First-principles data

MoRuNi$_{2}$ (space group No. 47) by MACE-MPA-0 (machine-learned potential) → polycrystalline shear modulus in the Voigt-Reuss-Hill approximation 99.34 GPa, Young's modulus (Voigt–Reuss–Hill average) 263.7 GPa, Γ-point frequency of the computational cell's topmost phonon branch 214.8 cm-1, Poisson's ratio ν$_{H}$ in the Hill approximation 0.327, polycrystalline longitudinal sound velocity 6.189 km/s, aggregate shear-wave velocity V$_{S}$ 3.135 km/s
GaAlN$_{2}$ (space group No. 160) by LDA → polycrystalline shear modulus in the Voigt-Reuss-Hill approximation 91.19 GPa, Young's modulus (Voigt–Reuss–Hill average) 229.8 GPa, C$_{11}$ 328.0 GPa, C$_{12}$ 95.63 GPa, C$_{13}$ 37.14 GPa
YScP$_{2}$ (space group No. 123) by MACE-MPA-0 (machine-learned potential) → polycrystalline shear modulus in the Voigt-Reuss-Hill approximation 64.69 GPa, Young's modulus (Voigt–Reuss–Hill average) 158.2 GPa, C$_{11}$ 178.5 GPa, C$_{12}$ 71.32 GPa, C$_{13}$ 33.82 GPa, C$_{33}$ 221.0 GPa
GaInAsSb (space group No. 156) by PET-OMAD-S (machine-learned potential) → polycrystalline shear modulus in the Voigt-Reuss-Hill approximation 25.06 GPa, Young's modulus (Voigt–Reuss–Hill average) 64.54 GPa, C$_{11}$ 85.83 GPa, C$_{12}$ 37.63 GPa, C$_{13}$ 26.17 GPa, C$_{33}$ 104.1 GPa
InGa$_{5}$As$_{6}$ (space group No. 156) by PET-OMAD-S (machine-learned potential) → polycrystalline shear modulus in the Voigt-Reuss-Hill approximation 33.77 GPa, Young's modulus (Voigt–Reuss–Hill average) 85.56 GPa, C$_{11}$ 108.5 GPa, C$_{12}$ 43.75 GPa, C$_{13}$ 27.94 GPa, C$_{33}$ 134.2 GPa
B2AlN3 (space group Imm2) by GGA-PBEsol → polycrystalline shear modulus in the Voigt-Reuss-Hill approximation 216.7 GPa, Young's modulus (Voigt–Reuss–Hill average) 524.6 GPa, Poisson's ratio ν$_{H}$ in the Hill approximation 0.210, empirically predicted hardness H$_{V}$ 32.72 GPa, polycrystalline longitudinal sound velocity 13.07 km/s
LaSc$_{2}$AlN$_{4}$ (space group No. 10), fixed YSc$_{2}$AlN$_{4}$ cell by PET-OMAD-S (machine-learned potential) → polycrystalline shear modulus in the Voigt-Reuss-Hill approximation 79.53 GPa, Young's modulus (Voigt–Reuss–Hill average) 212.4 GPa, Poisson's ratio ν$_{H}$ in the Hill approximation 0.335, polycrystalline longitudinal sound velocity 7.505 km/s, aggregate shear-wave velocity V$_{S}$ 3.737 km/s, elastic Debye temperature θ$_{D}$ 555.2 K
Al$_{2}$SbAs (space group No. 115), fixed Ga$_{2}$SbAs cell by r²SCAN → polycrystalline shear modulus in the Voigt-Reuss-Hill approximation 38.07 GPa, Young's modulus (Voigt–Reuss–Hill average) 96.31 GPa, C$_{11}$ 126.3 GPa, C$_{12}$ 27.77 GPa, C$_{13}$ 50.99 GPa